compound  symmetry  functional  result
Pd2Lu2O7  Fd-3m  r2SCAN shifted to the HSE06 gap  refractive index at long wavelengths 2.64; electronic permittivity 6.95; refractive index at 589 nm 2.85; Abbe number 9.1; onset of direct absorption at 1 per μm 3.16 eV; calculated onset above band gap 0.35 eV
Sr2FeN2  C2/m  r2SCAN  mean Bader charge (Sr) 1.40 e; mean Bader charge (Fe) 0.63 e; mean Bader charge (N) -1.72 e
Ir3FeLa2P4  P-4m2  r2SCAN  sizes of spin moments (with spin-orbit coupling, Fe) 2.68 μB
NaGaCl4  P212121  r2SCAN+rVV10  electron density of states mass 0.56 m_e; effective density of conduction states at 300 K 1.1e+19 per cm³; distance to the next conduction band 0.52 eV; hole mass 9.5 m_e; hole density of states mass 9.3 m_e; effective density of valence states at 300 K 7.2e+20 per cm³
Ni2Co7  P-31m  r2SCAN  mean interband ε2 from 800 to 2500 nm 39
(C8H6O4)(C4H4N2)  P-1  r2SCAN+rVV10 shifted to the HSE06 gap  onset of direct absorption at 1 per μm 4.20 eV; calculated onset above band gap 0.38 eV; onset of direct absorption at 10 per μm 4.46 eV; direct absorption at 589 nm 0.00 per μm; efficiency of an ideal solar cell 0.5 μm thick by direct absorption 0.0 %
orthorhombic Ba2SiO4  Pnma  r2SCAN  electron mass (along c) 0.62 m_e; electron mass (along b) 0.71 m_e; electron mass (along a) 1.0 m_e
CuLuBaTe2Se  Cmcm  HSE06  calculated band gap 1.26 eV
Pt2Pd7Sr3  R-3m  r2SCAN  interband ε2 (3 eV) 10; interband ε2 (5 eV) 5.1
BaScAu  P4/nmm  r2SCAN  field gradient Vzz (Ba) -4.41 ×10²¹ V/m²; field gradient's asymmetry (Ba) 0.00; quadrupole coupling size (Ba) 25.1 MHz; highest NQR line (Ba) 12.6 MHz; field gradient Vzz (Sc) 2.18 ×10²¹ V/m²; field gradient's asymmetry (Sc) 0.00
Bi3Nb12Ta  Pmmm  r2SCAN  states at Fermi level with spin-orbit coupling 0.56 per eV per atom
InK3Sb2  Ibam  r2SCAN+SOC  r2SCAN gap with the coupling 1.04 eV
Zr5Ge2Si2  Cmce  r2SCAN  absorption of a small sphere in water (400 to 700 nm) 14 μm²/μm³; absorption of a small sphere in water (700 to 1350 nm) 5.7 μm²/μm³
V3CrSe8  R-3m  r2SCAN+rVV10  electrons per atom (filled shells, Cr 3d) 4.9; band centre from the Fermi level (filled shells, Cr 3d) -2.09 eV; electrons per atom (filled shells, V 3d) 3.8; band centre from the Fermi level (filled shells, V 3d) -2.27 eV; electrons per atom (filled shells, Se 4p) 4.4; band centre from the Fermi level (filled shells, Se 4p) -2.97 eV
HfInCuTe3  P21/m  r2SCAN+rVV10  electrons per atom (filled shells, Te 5s) 1.7; band centre from the valence band top (filled shells, Te 5s) -11.70 eV; electrons per atom (filled shells, Te 5p) 4.5; band centre from the valence band top (filled shells, Te 5p) -3.27 eV
CaScMg6  P4/mmm  r2SCAN  mean Bader charge (Ca) 1.19 e; mean Bader charge (Sc) 0.85 e; mean Bader charge (Mg) -0.34 e
Sr2PtScO6  Fm-3m  r2SCAN  magnetisation 0.087 T; spin polarisation at Fermi level -45 %
TiNi6Sn  P4/mmm  r2SCAN  formation energy -0.30 eV per atom
Pt2PdCs2S4  Fmmm  r2SCAN+rVV10 shifted to the HSE06 gap  refractive index at long wavelengths 2.50; electronic permittivity 6.25; refractive index at 589 nm 2.80; birefringence at long wavelengths 0.119; birefringence at 589 nm 0.168; onset of direct absorption at 1 per μm 2.01 eV
C8H9NO5S  P-1  r2SCAN+rVV10 shifted to the HSE06 gap  refractive index at long wavelengths 1.79; electronic permittivity 3.20; refractive index at 589 nm 1.84; birefringence at long wavelengths 0.424; birefringence at 589 nm 0.482; Abbe number 19
Sn9Mg2Ba3  Immm  r2SCAN  states at the Fermi level 0.33 per eV per atom
Co3Si4  Pnma  r2SCAN  electrons per atom (filled shells, Co 3d) 8.1; band centre from the Fermi level (filled shells, Co 3d) -2.30 eV; electrons per atom (filled shells, Si 3p) 2.8; band centre from the Fermi level (filled shells, Si 3p) -4.84 eV
FeLi4Po3O12  P2  HSE06  calculated least direct gap 1.15 eV
Al3Mg3Sc2  P-6m2  r2SCAN  plasma frequency 3.96 eV; rms Fermi velocity 4.52 ×10⁵ m/s; resistivity times mean free path 16.3 ×10⁻¹⁶ Ω m²; lowest plasma frequency 3.85 eV; highest plasma frequency 4.17 eV; resistivity times mean free path along best axis 12.7 ×10⁻¹⁶ Ω m²
Hf8C4N  R-3m  r2SCAN  electrons per atom (filled shells, Hf 5d) 2.8; band centre from the Fermi level (filled shells, Hf 5d) -2.80 eV; electrons per atom (filled shells, C 2p) 3.3; band centre from the Fermi level (filled shells, C 2p) -3.63 eV; electrons per atom (filled shells, N 2p) 4.1; band centre from the Fermi level (filled shells, N 2p) -4.85 eV
SrZn2Ga  Amm2  r2SCAN  field gradient Vzz (Ga) 3.75 ×10²¹ V/m²; field gradient's asymmetry (Ga) 0.68; quadrupole coupling size (Ga) 15.5 MHz; highest NQR line (Ga) 8.33 MHz
PtSnTe  P213  r2SCAN  distance to the next valence band 0.44 eV
AlZnPd2La  I-4m2  r2SCAN  permittivity at 633 nm (ε1) -9.8; permittivity at 633 nm (ε2) 10
AlNi4Y2Ge3  P-4m2  r2SCAN  unscreened plasma energy of free electrons 4.48 eV; least unscreened plasma energy over polarisations 3.47 eV; lowest plasmon 16.39 eV; plasmonic quality −ε1/ε2 at 633 nm 0.25; sunlight absorbed by an opaque piece 41 %; daylight through a 10 nm film 37 %
RaCO3  Pnma  r2SCAN  volume 16.6 Å³ per atom
FeMnLi3O6  C2  r2SCAN+U shifted to the HSE06 gap  onset of direct absorption at 1 per μm 2.96 eV; calculated onset above band gap 0.26 eV; onset of direct absorption at 10 per μm 3.04 eV; direct absorption at 589 nm 0.00 per μm; efficiency of an ideal solar cell 0.5 μm thick by direct absorption 4.6 %
SrLi2SiTe4  I-42m  r2SCAN+rVV10  electron mass (in the ab plane) 0.36 m_e; electron mass (along c) 0.30 m_e